First-principles data

Within r2SCAN+D4, Si4N2H7Br7 in P1, No. 1 (non-spin-polarized) is found to have a formation energy from the elements of -0.54 eV/atom.